cubic CsCaHfNbO6 (F-43m, No. 216)
functional: PBEsol
lowest optical phonon frequency at Γ (imaginary shown as negative): -150.4 cm^-1